According to r2SCAN meta-GGA, a Ga atom (bonded to 4 O; 3.18 Å from the defect) at an O vacancy holding one H (charge -1; as H on metal; the missing O was bonded to 2 Ga and 2 Zn; nearest metals Zn at 1.3 Å, Zn at 1.6 Å, Ga at 2.3 Å, In at 2.8 Å and Ga at 3.2 Å) in amorphous InGaZnO4 quenched at 3 K/ps (remark: such values missed their lab check; a learned potential made the glass; it may ionize in a larger cell; metals trap two of the electrons, and in HSE06 such forms are almost never as stable as charge +1) has a quadrupole coupling C_Q of ⁷¹Ga of 21.0 MHz and a field-gradient asymmetry η of 0.76.